Computed values

Q: What does PBEsol ΔSCF on r2SCAN+rVV10 geometries give for a surface Ru atom (bonded to 9 Ru, and to W of the adsorbate; 0.1 Å above the adsorbate-free surface's top heavy atom) beside reacted WCl6 (split into Cl4W (on Ru) and 2 × Cl (on Ru)) on bare (0001)-oriented ruthenium surface (areal coverage of 0.99 per square nanometer) (remark: its lab check passed, but had no case like this; other products may be lower)?
A: The core-level Ru 3d5/2 binding energy (from the Fermi level, calibrated to one measured line) is 279.88 eV and the core-level Ru 3d5/2 binding-energy shift (relative to the substrate's own line) is -0.11 eV.